{"compound": "reaction Ir(C2H4)2(acac)* → Ir(C2H4)2* + acac* on Ir(211) precovered with 2.2 Si per nm²", "system": "1.82 nm² cell, acac: acetylacetonate", "method": "harmonic transition-state theory on rev-vdW-DF2", "remark": "this method missed its lab check on clean surfaces' barriers; an adsorbed state may be short-lived; may be too fast, as any rise to the separated fragments isn't counted", "200 °C forward rate constant, log10(k/s⁻¹)": 7.9, "300 °C forward rate constant, log10(k/s⁻¹)": 8.9, "400 °C forward rate constant, log10(k/s⁻¹)": 9.5}
{"compound": "dissociation of adsorbed MoO₂Br₂ into adsorbed MoO₂Br and Br on NH-precovered Mo(110) (10.7 NH per nm²)", "system": "surface cell area 1.12 nm²", "method": "harmonic transition-state theory on RPBE//rev-vdW-DF2", "remark": "the layer rearranges into a higher form than its reference, and a lower one may exist; may be too fast, as any rise to the separated fragments isn't counted", "200 °C forward rate constant, log10(k/s⁻¹)": 4.4, "300 °C forward rate constant, log10(k/s⁻¹)": 5.8, "400 °C forward rate constant, log10(k/s⁻¹)": 6.8, "log10(sr) at 300 °C, with sr the reactive sticking coefficient without blocking by the layer": -3.8}
{"compound": "the reaction Rh(C2H4)2(Cp)* + H* → Rh(C2H4)2* + CpH* on Rh(111) precovered with 12.7 H per nm²", "system": "1.57 nm² cell", "method": "harmonic transition-state theory on r²SCAN+rVV10//rev-vdW-DF2", "remark": "the same calculation in rev-vdW-DF2 missed its lab check on clean surfaces' barriers; the barrier may be too high, as the path starts above the reactants' lowest state; the energy of spin polarization is rev-vdW-DF2's; only an estimate, as no saddle converged; the slab's lower magnetic state isn't used; may be too fast, as any rise to the separated fragments isn't counted", "log10 of the forward rate constant in s⁻¹ at 200 °C, per site at unit coverages": -10.4, "log10 of the forward rate constant in s⁻¹ at 300 °C, per site at unit coverages": -6.3, "log10 of the forward rate constant in s⁻¹ at 400 °C, per site at unit coverages": -3.4}